G0W0@ωB97X-D3(BJ)//ωB97X-D3(BJ) predicts that gaseous BH2(iPr) (name: isopropylborane) (remark: not checked against measurements) has a binding energy of occupied level 9 (counted from the highest, with levels of like energy grouped) of 22.4 eV and a binding energy of occupied level 10 (counted from the highest, with levels of like energy grouped) of 25.0 eV.
G0W0@ωB97X-D3(BJ)//ωB97X-D3(BJ) gives gaseous POCl3 (name: phosphoryl chloride) (remark: not checked against measurements) a binding energy of occupied level 9 (counted from the highest, with levels of like energy grouped) of 26.4 eV, a binding energy of occupied level 10 (counted from the highest, with levels of like energy grouped) of 28.1 eV and a binding energy of occupied level 11 (counted from the highest, with levels of like energy grouped) of 31.6 eV.
G0W0@ωB97X-D3(BJ)//ωB97X-D3(BJ) gives gaseous triazole (name: 1,2,4-triazole) (remark: not checked against measurements) a binding energy of occupied level 9 (counted from the highest, with levels of like energy grouped) of 20.6 eV, a binding energy of occupied level 10 (counted from the highest, with levels of like energy grouped) of 21.3 eV, a binding energy of occupied level 11 (counted from the highest, with levels of like energy grouped) of 26.4 eV, a binding energy of occupied level 12 (counted from the highest, with levels of like energy grouped) of 28.0 eV and a binding energy of occupied level 13 (counted from the highest, with levels of like energy grouped) of 33.1 eV.